## amorphous InGaZnO4 (a-InGaZnO4), O atom (bonded to 2 Ga and 1 Zn; 3.67 Å from the defect) at interstitial H (charge -1; as H on metal; nearest metals Zn at 1.7 Å, Ga at 1.8 Å, Zn at 2.7 Å, Ga at 2.9 Å and Zn at 3.0 Å)
HSE06 on r²SCAN geometries results
remark: such values missed their lab check; a learned potential made the glass; usually not the lowest form at this charge
¹⁷O quadrupole coupling constant (C_Q): 5.57 MHz

## amorphous In-Ga-Zn oxide (In:Ga:Zn = 3:2:1), O atom (bonded to 2 In and 1 Ga; to 2 In and 2 Ga without the defect; 2.95 Å from the defect) at an O vacancy (charge +2; the missing O was bonded to 2 In and 1 Ga; nearest metals In at 2.0 Å, In at 2.4 Å, Ga at 2.6 Å, Ga at 3.0 Å and Ga at 3.4 Å)
LAK on r²SCAN geometries results
remark: such values missed their lab check; a learned potential made the glass
¹⁷O quadrupole coupling constant (C_Q): 3.89 MHz